Task: estimate the DFT-PBEsol result for a P dopant on a S site in Sb2SSeTe in P-1 (site fraction 1/6).
Answer: ΔE_sub 1.00 eV

Q: What does DFT-r2SCAN give for the (11-20) face of AgAlS2 in P3m1 (12.2 Å thin film)?
A: The EA is 4.05 eV.

Q: What does r2SCAN+SOC give for CsRbPtCl6 in F-43m?
A: The average volume per atom is 29.3 Å^3/atom.

Q: What does DFT-r2SCAN give for a neutral Mn vacancy in MnPS3 in C2/m (30-atom cell, from the pure elements) (remark: doubtful: it includes the strain energy of another functional's geometry)?
A: The formation energy is 3.33 eV.

Q: What does DFT-PBE give for TiVSi4 in F222?
A: The density of states within about 0.4 eV of the Fermi energy is 0.358 states/eV per atom.

Q: What does DFT (LDA) give for the (11-20) face of Ge5Si in P3m1 (H-passivated thin film, t = 8.1 Å) (remark: doubtful: it includes the strain energy of another functional's geometry)?
A: The surface energy γ relative to the bulk crystal and gas-phase H2 is 0.138 J m-2.

Task: estimate the DFT-r2SCAN result for Ga4Al3InP8 in Pm (remark: doubtful: it includes the strain energy of another functional's geometry).
Answer: formation energy referenced to the Pm phases of GaAlP2 and GaInP2 3.164 meV/atom

Task: estimate the PBE0@PBE result for the (110) face of ordered Zn0.5Cd0.5Te in I-42d (6.7 Å thin film).
Answer: calculated min. direct gap 3.114 eV